W_5 on clean rutile TiO2(110), most favorable adsorption geometry found, cluster unreacted with the surface | r2SCAN+rVV10 (remark: this method missed its lab check; rests on an intact structure that is metastable against reacting with the surface; the program warned about an electronic state; depends on the slab's thickness) | energy released per atom when isolated adatoms aggregate into the cluster (positive if exothermic) 1.91 eV | dissociation energy for loss of one atom as an isolated adatom 3.11 eV | energy to split into supported clusters of 3 and 2 atoms 4.39 eV
a 3-atom Ru cluster on Si(100)-(2×1), with one OH and one H on each dimer, and every OH on the same side of the row, lowest form found, including any reaction with the surface | r2SCAN+rVV10 (remark: this method missed its lab check; may include a change of the surface itself; an atom lies within the surface; the lowest form lies wholly beneath the top layer; it reacts with the surface, and a lower structure may well be missing) | energy released per atom when isolated adatoms aggregate into the cluster (positive if exothermic) 0.34 eV | E_f/atom, referenced to the bulk metal 0.57 eV | binding energy per atom relative to free atoms (positive = bound) 6.10 eV
3-atom Bi cluster on the β-Si3N4(10-10) surface terminated by 4.5 NH2 and 4.5 NH per nm², most favorable adsorption geometry found, cluster unreacted with the surface | r2SCAN+rVV10 (remark: this method missed its lab check) | energy released per atom when isolated adatoms aggregate into the cluster (positive if exothermic) 1.52 eV | binding energy per atom relative to free atoms (positive = bound) 1.84 eV
Nb_3 cluster on α-cristobalite SiO2(101) (2.4 OSiMe3/nm², 2.4 OH/nm²), most favorable adsorption geometry found, cluster unreacted with the surface | rev-vdW-DF2 (remark: the same calculation in r2SCAN+rVV10 missed its lab check; an atom lies within the surface; may include a change of the surface itself; rests on an intact structure that is metastable against reacting with the surface) | energy released per atom when isolated adatoms aggregate into the cluster (positive if exothermic) 2.74 eV | dissociation energy for loss of one atom as an isolated adatom 3.89 eV
cluster of 5 Ti atoms on Pt(111), most favorable adsorption geometry found, cluster unreacted with the surface | RPBE (remark: the same calculation in r2SCAN+rVV10 missed its lab check; a larger cell may hold a lower, longer shape) | energy released per atom when isolated adatoms aggregate into the cluster (positive if exothermic) -0.83 eV | E_f/atom, referenced to the bulk metal -0.68 eV | binding energy per atom relative to free atoms (positive = bound) 5.49 eV
adsorbed zinc cluster of 5 atoms on single-layer WS2, most favorable adsorption geometry found, cluster unreacted with the surface | PBEsol (remark: the same calculation in r2SCAN+rVV10 missed its lab check; a larger cell may hold a lower, longer shape) | energy released per atom when isolated adatoms aggregate into the cluster (positive if exothermic) 0.36 eV | dissociation energy for loss of one atom as an isolated adatom 0.42 eV | E_f/atom, referenced to the bulk metal 1.10 eV | binding energy per atom relative to free atoms (positive = bound) 0.48 eV | energy to split into supported clusters of 3 and 2 atoms 0.70 eV
Ir_2 on clean Ge(100)-p(2×2) with buckled dimers, putative ground state, reactive adsorption included | PBEsol (remark: the same calculation in r2SCAN+rVV10 missed its lab check; may include a change of the surface itself; an atom lies within the surface; it reacts with the surface, and a lower structure may well be missing) | energy released per atom when isolated adatoms aggregate into the cluster (positive if exothermic) -0.03 eV
GaN(10-10)-supported Ru_2 cluster (bare support), most favorable adsorption geometry found, cluster unreacted with the surface | rev-vdW-DF2 (remark: the same calculation in r2SCAN+rVV10 missed its lab check; the intact adatom is only metastable) | energy released per atom when isolated adatoms aggregate into the cluster (positive if exothermic) 1.25 eV | dissociation energy for loss of one atom as an isolated adatom 2.49 eV
Fe_2/ZnO(10-10) (wurtzite, bare surface), most favorable adsorption geometry found, cluster unreacted with the surface | HSE06+D3(BJ)//r2SCAN+rVV10 (remark: the same calculation in r2SCAN+rVV10 missed its lab check; rests on an intact structure that is metastable against reacting with the surface; the program warned about an electronic state) | energy released per atom when isolated adatoms aggregate into the cluster (positive if exothermic) 0.04 eV | dissociation energy for loss of one atom as an isolated adatom 0.09 eV | binding energy per atom relative to free atoms (positive = bound) 2.30 eV
cluster of 4 aluminum atoms on the bare (001) face of C54 TiSi2, most favorable adsorption geometry found, cluster unreacted with the surface | r2SCAN+rVV10 (remark: this method missed its lab check; rests on an intact structure that is metastable against reacting with the surface; the thin slab distorts; the surface is metastable, as it has a lower form) | energy released per atom when isolated adatoms aggregate into the cluster (positive if exothermic) 0.42 eV | dissociation energy for loss of one atom as an isolated adatom 0.45 eV
cluster of 2 Mg atoms on Cu(100), most favorable adsorption geometry found, cluster unreacted with the surface | PBEsol (remark: the same calculation in r2SCAN+rVV10 missed its lab check) | energy released per atom when isolated adatoms aggregate into the cluster (positive if exothermic) 0.05 eV | dissociation energy for loss of one atom as an isolated adatom 0.11 eV | E_f/atom, referenced to the bulk metal -0.31 eV | binding energy per atom relative to free atoms (positive = bound) 2.03 eV
GaAs(110)-supported Ru_2 cluster (bare support), putative ground state, reactive adsorption included | r2SCAN+rVV10 (remark: this method missed its lab check; an atom lies within the surface; it reacts with the surface, and a lower structure may well be missing) | energy released per atom when isolated adatoms aggregate into the cluster (positive if exothermic) 0.84 eV | E_f/atom, referenced to the bulk metal 1.55 eV
a 2-atom Ta cluster on bare ZrN(100), lowest form found, unreacted with the surface | r2SCAN+rVV10 (remark: this method missed its lab check) | energy released per atom when isolated adatoms aggregate into the cluster (positive if exothermic) 1.01 eV | dissociation energy for loss of one atom as an isolated adatom 2.03 eV | E_f/atom, referenced to the bulk metal 2.48 eV | binding energy per atom relative to free atoms (positive = bound) 5.83 eV
a 3-atom Zn cluster on monolayer 1T-PtSe2, lowest form found, unreacted with the surface | PBEsol (remark: the same calculation in r2SCAN+rVV10 missed its lab check) | energy released per atom when isolated adatoms aggregate into the cluster (positive if exothermic) 0.18 eV | dissociation energy for loss of one atom as an isolated adatom 0.31 eV | E_f/atom, referenced to the bulk metal 1.04 eV | binding energy per atom relative to free atoms (positive = bound) 0.54 eV
4-atom platinum cluster on oxygen-covered W(110) (1/2 monolayer, three-fold hollows, 2×1), most favorable adsorption geometry found, cluster unreacted with the surface | PBEsol (remark: the same calculation in r2SCAN+rVV10 missed its lab check; a larger cell may hold a lower, longer shape; rests on an intact structure that is metastable against reacting with the surface) | energy released per atom when isolated adatoms aggregate into the cluster (positive if exothermic) -0.27 eV | dissociation energy for loss of one atom as an isolated adatom -1.67 eV | E_f/atom, referenced to the bulk metal 0.66 eV | energy to split into supported clusters of 2 and 2 atoms -1.40 eV
adsorbed magnesium cluster of 3 atoms on single-layer MoTe2, most favorable adsorption geometry found, cluster unreacted with the surface | PBEsol (remark: the same calculation in r2SCAN+rVV10 missed its lab check) | energy released per atom when isolated adatoms aggregate into the cluster (positive if exothermic) 0.37 eV | dissociation energy for loss of one atom as an isolated adatom 0.73 eV | E_f/atom, referenced to the bulk metal 0.96 eV | binding energy per atom relative to free atoms (positive = bound) 0.76 eV